DFT results

TaF5 adsorbed on Si-terminated TaSi2(10-12) by rev-vdW-DF2 => shortest Ta-Si distance (adsorbate Ta, surface Si) 2.80 Å, shortest F-Ta distance (adsorbate F, surface Ta) 2.25 Å, d_max(Ta-F) within the adsorbate 2.02 Å